Within GGA-PBEsol, ZnCd2MgTe4 (P-42m, #111) is found to have an elastic stiffness c13 of 35.43 GPa, an elastic stiffness c33 of 52.92 GPa, an elastic stiffness c44 of 21.03 GPa, a Poisson's ratio (Voigt–Reuss–Hill average) of 0.339, a polycrystalline longitudinal sound velocity of 3.419 km s⁻¹ and a polycrystalline shear wave velocity of 1.689 km s⁻¹.

Ni2Co5Mn (I4/mmm, #139) was studied in GGA-PBEsol, where its elastic stiffness c13 equals 166.4 GPa, its elastic stiffness c33 equals 282.4 GPa, its elastic stiffness c44 equals 169.2 GPa, its highest spin magnetic moment among all atomic sites equals 2.452 Bohr magnetons, its Poisson's ratio (Voigt–Reuss–Hill average) equals 0.275 and its polycrystalline longitudinal sound velocity equals 6.287 km s⁻¹.

SnNbTa (I4mm, #107) was studied in GGA-PBEsol, where its elastic stiffness c13 equals 114.2 GPa, its elastic stiffness c33 equals 301.5 GPa, its elastic stiffness c44 equals 95.78 GPa, its directionally averaged bare plasma frequency equals 4.135 eV, its intraband plasma frequency ω_p (E ∥ ab) equals 3.931 eV and its bare c-axis plasma frequency ω_p,c equals 4.516 eV.

RbMg4SbBi2 (P4/mmm, #123) was studied in GGA-PBEsol, where its elastic stiffness c13 equals 10.72 GPa, its elastic stiffness c33 equals 33.81 GPa, its elastic stiffness c44 equals 7.19 GPa, its Poisson's ratio (Voigt–Reuss–Hill average) equals 0.270, its polycrystalline longitudinal sound velocity equals 2.880 km s⁻¹ and its polycrystalline shear wave velocity equals 1.616 km s⁻¹.

BiSeI (P63mc, #186) was studied in vdW-DF-cx, where its elastic stiffness c13 equals 14.32 GPa, its elastic stiffness c33 equals 31.31 GPa, its elastic stiffness c44 equals 12.47 GPa and its Poisson's ratio (Voigt–Reuss–Hill average) equals 0.271.

AgPbO2 (P4/mmm, #123) was studied in HSE06 hybrid DFT, where its elastic stiffness c13 equals 46.82 GPa, its elastic stiffness c33 equals 128.3 GPa, its elastic stiffness c44 equals 20.10 GPa, its Poisson's ratio (Voigt–Reuss–Hill average) equals 0.328, its polycrystalline longitudinal sound velocity equals 4.143 km s⁻¹ and its polycrystalline shear wave velocity equals 2.095 km s⁻¹.

Within GGA-PBEsol, Mg2YFe2 (I4/mmm) is found to have an elastic stiffness c13 of 46.01 GPa, an elastic stiffness c33 of 106.9 GPa, an elastic stiffness c44 of 42.21 GPa, a highest spin magnetic moment among all atomic sites of 1.812 Bohr magnetons and a Poisson's ratio (Voigt–Reuss–Hill average) of 0.327.

Within r2SCAN meta-GGA, ZnPdY2O6 (R-3, #148) is found to have an elastic stiffness c13 of 73.56 GPa, an elastic stiffness c33 of 118.1 GPa, an elastic stiffness c44 of 37.91 GPa, a Poisson's ratio (Voigt–Reuss–Hill average) of 0.339, a polycrystalline longitudinal sound velocity of 5.351 km s⁻¹ and a polycrystalline shear wave velocity of 2.640 km s⁻¹.

Within HSE06 hybrid DFT, InAl3As2Sb2 (R3m) is found to have an elastic stiffness c13 of 31.37 GPa, an elastic stiffness c33 of 120.7 GPa, an elastic stiffness c44 of 29.90 GPa, a Poisson's ratio (Voigt–Reuss–Hill average) of 0.262, a Vickers hardness predicted by an empirical model of 5.138 GPa and a polycrystalline longitudinal sound velocity of 4.867 km s⁻¹.

Al2B2P3Sb (R3m, #160) was studied in GGA-PBEsol, where its elastic stiffness c13 equals 48.87 GPa, its elastic stiffness c33 equals 236.2 GPa, its elastic stiffness c44 equals 48.61 GPa, its Poisson's ratio (Voigt–Reuss–Hill average) equals 0.247, its Vickers hardness predicted by an empirical model equals 9.099 GPa and its polycrystalline longitudinal sound velocity equals 7.228 km s⁻¹.

Within GGA-PBEsol, NaBe4P3 (R-3m) is found to have an elastic stiffness c13 of 20.77 GPa, an elastic stiffness c33 of 117.8 GPa, an elastic stiffness c44 of 35.49 GPa, a Poisson's ratio (Voigt–Reuss–Hill average) of 0.207, a polycrystalline longitudinal sound velocity of 7.890 km s⁻¹ and a polycrystalline shear wave velocity of 4.795 km s⁻¹.

AlIn4P5 (R3m, #160) was studied in GGA-PBEsol, where its elastic stiffness c13 equals 39.88 GPa, its elastic stiffness c33 equals 132.6 GPa, its elastic stiffness c44 equals 30.00 GPa, its Poisson's ratio (Voigt–Reuss–Hill average) equals 0.290, its Vickers hardness predicted by an empirical model equals 5.173 GPa and its polycrystalline longitudinal sound velocity equals 5.148 km s⁻¹.

LaTeF (P63/mmc, #194) was studied in AM05, where its elastic stiffness c13 equals 38.76 GPa, its elastic stiffness c33 equals 108.5 GPa, its elastic stiffness c44 equals 42.79 GPa, its Poisson's ratio (Voigt–Reuss–Hill average) equals 0.269, its polycrystalline longitudinal sound velocity equals 4.264 km s⁻¹ and its polycrystalline shear wave velocity equals 2.396 km s⁻¹.

Mg5Cd2O7 (R3m, #160) was studied in GGA-PBEsol, where its elastic stiffness c13 equals 74.30 GPa, its elastic stiffness c33 equals 219.8 GPa, its elastic stiffness c44 equals 26.23 GPa, its Poisson's ratio (Voigt–Reuss–Hill average) equals 0.363, its polycrystalline longitudinal sound velocity equals 6.133 km s⁻¹ and its polycrystalline shear wave velocity equals 2.843 km s⁻¹.

AlHgAsSe (R3m, #160) was studied in PBEsol+D3(BJ), where its elastic stiffness c13 equals 47.52 GPa, its elastic stiffness c33 equals 125.3 GPa, its elastic stiffness c44 equals 21.96 GPa, its Poisson's ratio (Voigt–Reuss–Hill average) equals 0.340, its polycrystalline longitudinal sound velocity equals 3.950 km s⁻¹ and its polycrystalline shear wave velocity equals 1.945 km s⁻¹.

Ba3S2Se (P-3m1, #164) was studied in GGA-PBEsol, where its elastic stiffness c13 equals 32.93 GPa, its elastic stiffness c33 equals 67.31 GPa, its elastic stiffness c44 equals 33.94 GPa, its Poisson's ratio (Voigt–Reuss–Hill average) equals 0.264, its polycrystalline longitudinal sound velocity equals 4.082 km s⁻¹ and its polycrystalline shear wave velocity equals 2.311 km s⁻¹.

Within r2SCAN meta-GGA, Ga2SrP2 (P63/mmc, #194) is found to have an elastic stiffness c13 of 32.12 GPa, an elastic stiffness c33 of 136.3 GPa, an elastic stiffness c44 of 50.54 GPa, a Poisson's ratio (Voigt–Reuss–Hill average) of 0.202, a polycrystalline longitudinal sound velocity of 5.605 km s⁻¹ and a polycrystalline shear wave velocity of 3.425 km s⁻¹.

Within GGA-PBEsol, ZnGeN2 (R-3m, #166) is found to have an elastic stiffness c13 of 95.25 GPa, an elastic stiffness c33 of 422.6 GPa, an elastic stiffness c44 of 54.72 GPa, a Poisson's ratio (Voigt–Reuss–Hill average) of 0.297, a polycrystalline longitudinal sound velocity of 6.961 km s⁻¹ and a polycrystalline shear wave velocity of 3.741 km s⁻¹.

Within GGA-PBEsol, Mg2Zn4Se5Te (P3m1) is found to have an elastic stiffness c13 of 34.80 GPa, an elastic stiffness c33 of 99.93 GPa, an elastic stiffness c44 of 15.55 GPa, a Poisson's ratio (Voigt–Reuss–Hill average) of 0.335, a polycrystalline longitudinal sound velocity of 4.181 km s⁻¹ and a polycrystalline shear wave velocity of 2.083 km s⁻¹.

Bi2STeI2 (P3m1, #156) was studied in optPBE-vdW, where its elastic stiffness c13 equals 8.64 GPa, its elastic stiffness c33 equals 19.98 GPa, its elastic stiffness c44 equals 5.78 GPa and its Poisson's ratio (Voigt–Reuss–Hill average) equals 0.282.

Al2In3P2As3 (R3m, #160) was studied in GGA-PBEsol, where its elastic stiffness c13 equals 37.02 GPa, its elastic stiffness c33 equals 126.5 GPa, its elastic stiffness c44 equals 28.54 GPa, its Poisson's ratio (Voigt–Reuss–Hill average) equals 0.286, its Vickers hardness predicted by an empirical model equals 4.964 GPa and its polycrystalline longitudinal sound velocity equals 4.899 km s⁻¹.

Within DFT-LDA, CaS2 (I4/mcm, #140) is found to have an elastic stiffness c13 of 31.09 GPa, an elastic stiffness c33 of 115.3 GPa, an elastic stiffness c44 of 40.04 GPa, a Poisson's ratio (Voigt–Reuss–Hill average) of 0.244, a polycrystalline longitudinal sound velocity of 6.538 km s⁻¹ and a polycrystalline shear wave velocity of 3.803 km s⁻¹.

Within GAM, GaAlY (P-6m2, #187) (remark: doubtful: it relaxed to a cell whose proportions differ from the given one's by over 8%) is found to have an elastic stiffness c13 of 52.31 GPa, an elastic stiffness c33 of 141.1 GPa, an elastic stiffness c44 of 104.5 GPa, a directionally averaged bare plasma frequency of 4.704 eV, an intraband plasma frequency ω_p (E ∥ ab) of 3.871 eV and a bare c-axis plasma frequency ω_p,c of 6.034 eV.

Within DFT-LDA, MgCsSb (P4/nmm, #129) is found to have an elastic stiffness c13 of 15.33 GPa, an elastic stiffness c33 of 36.68 GPa, an elastic stiffness c44 of 8.60 GPa, a Poisson's ratio (Voigt–Reuss–Hill average) of 0.260, a polycrystalline longitudinal sound velocity of 3.090 km s⁻¹ and a polycrystalline shear wave velocity of 1.761 km s⁻¹.

Within GGA-PBEsol, NaPbSeI (R3m) is found to have an elastic stiffness c13 of 19.79 GPa, an elastic stiffness c33 of 39.07 GPa, an elastic stiffness c44 of 17.25 GPa, a Poisson's ratio (Voigt–Reuss–Hill average) of 0.286, a polycrystalline longitudinal sound velocity of 2.804 km s⁻¹ and a polycrystalline shear wave velocity of 1.536 km s⁻¹.

Within GGA-PBEsol, Fe3VTa2 (R-3m, #166) is found to have an elastic stiffness c13 of 165.2 GPa, an elastic stiffness c33 of 333.3 GPa, an elastic stiffness c44 of 80.03 GPa, a highest spin magnetic moment among all atomic sites of 0.786 Bohr magnetons, a Poisson's ratio (Voigt–Reuss–Hill average) of 0.320 and a polycrystalline longitudinal sound velocity of 5.444 km s⁻¹.

Within HSE06 hybrid DFT, Au3Nb (P4/mmm, #123) is found to have an elastic stiffness c13 of 144.6 GPa, an elastic stiffness c33 of 208.2 GPa, an elastic stiffness c44 of 65.19 GPa, a Poisson's ratio (Voigt–Reuss–Hill average) of 0.373, a polycrystalline longitudinal sound velocity of 3.726 km s⁻¹ and a polycrystalline shear wave velocity of 1.678 km s⁻¹.

CsZnSb (P-6m2) was studied in GGA-PBEsol, where its elastic stiffness c13 equals 7.50 GPa, its elastic stiffness c33 equals 39.60 GPa, its elastic stiffness c44 equals 11.67 GPa, its Poisson's ratio (Voigt–Reuss–Hill average) equals 0.232, its polycrystalline longitudinal sound velocity equals 3.175 km s⁻¹ and its polycrystalline shear wave velocity equals 1.876 km s⁻¹.

NiV (P4/mmm, #123) was studied in GGA-PBEsol, where its elastic stiffness c13 equals 161.7 GPa, its elastic stiffness c33 equals 375.5 GPa, its elastic stiffness c44 equals 147.2 GPa, its Poisson's ratio (Voigt–Reuss–Hill average) equals 0.316, its polycrystalline longitudinal sound velocity equals 6.685 km s⁻¹ and its polycrystalline shear wave velocity equals 3.468 km s⁻¹.

Within r2SCAN meta-GGA, Al4PAs2Sb (P-42m, #111) is found to have an elastic stiffness c13 of 53.45 GPa, an elastic stiffness c33 of 112.6 GPa, an elastic stiffness c44 of 54.86 GPa, a Poisson's ratio (Voigt–Reuss–Hill average) of 0.255, a Vickers hardness predicted by an empirical model of 6.448 GPa and a polycrystalline longitudinal sound velocity of 6.023 km s⁻¹.

Within GGA-PBEsol, Cu2MgBa (R3m, #160) is found to have an elastic stiffness c13 of 24.90 GPa, an elastic stiffness c33 of 35.72 GPa, an elastic stiffness c44 of 12.93 GPa, a directionally averaged bare plasma frequency of 4.279 eV, an intraband plasma frequency ω_p (E ∥ ab) of 4.779 eV and a bare c-axis plasma frequency ω_p,c of 3.044 eV.

Within DFT-LDA, Al2SiS (I-42d) is found to have an elastic stiffness c13 of 54.68 GPa, an elastic stiffness c33 of 107.2 GPa, an elastic stiffness c44 of 44.72 GPa, a Poisson's ratio (Voigt–Reuss–Hill average) of 0.292, a polycrystalline longitudinal sound velocity of 7.243 km s⁻¹ and a polycrystalline shear wave velocity of 3.925 km s⁻¹.